DFT results

Calculations on Zn on Si's site next to interstitial Fe in diamond cubic Si in Fd-3m (charge -1, spin 3/2, about C3v symmetry, nucleus: Fe with 1 Zn at 2.46 Å and 9 Si at 2.46 to 2.81 Å, part of the defect and with the most spin) with PBEsol on HSE06 geometries yield a net spin on the atom (in its Voronoi cell) of 2.243 electrons.